ωB97M-V//ωB97X-D3(BJ) run on gas-phase dissociation Sc(NHMe)3 → Sc(NHMe)2 + NHMe (remark: not checked against measurements) finished: bond dissociation energy at 0 K = 4.01 eV
B2GP-PLYP-D3(BJ)//ωB97X-D3(BJ) run on gas-phase dissociation Ru(CO)2(tBu-dad) → Ru(CO)(tBu-dad) + CO, tBu-dad: 1,4-di-tert-butyl-1,4-diazabutadiene (remark: not checked against measurements; a ground state's spin is unsure) finished: bond dissociation energy at 0 K = 1.65 eV
PBE0-D3(BJ)//ωB97X-D3(BJ) run on the gas-phase dissociation WO2(OtBu)2 → WO(OtBu)2 + O (remark: not checked against measurements) finished: bond dissociation energy at 0 K = 6.95 eV
r²SCAN-D4//ωB97X-D3(BJ) run on gas-phase fragmentation SiF3(hmds) → SiF3 + hmds, hmds: bis(trimethylsilyl)amido (remark: not checked against measurements) finished: bond dissociation energy at 0 K = 5.03 eV
CCSD(T)//ωB97X-D3(BJ) run on gas-phase Fe(CO)(NO)2 fragmentation yielding Fe(CO)(NO) and NO (remark: not checked against measurements) finished: bond dissociation energy at 0 K = 1.98 eV
r²SCAN-D4//ωB97X-D3(BJ) run on gas-phase dissociation Fe(C2Me2)(CO)4 → Fe(CO)4 + MeC≡CMe, C2Me2: 2-butyne (remark: not checked against measurements; the double hybrid and the other functionals disagree; a ground state's spin is unsure) finished: bond dissociation energy at 0 K = 1.27 eV
PBE0-D3(BJ)//ωB97X-D3(BJ) run on gas-phase dissociation MgCp(CF3) → Mg(CF3) + Cp (remark: not checked against measurements) finished: bond dissociation energy at 0 K = 3.50 eV
B2GP-PLYP-D3(BJ)//ωB97X-D3(BJ) run on gas-phase dissociation CoH(cod) → CoH + cod, cod: 1,5-cyclooctadiene (remark: not checked against measurements; a ground state's spin is unsure; spin-contaminated; an electronic state is unsure) finished: bond dissociation energy at 0 K = 1.68 eV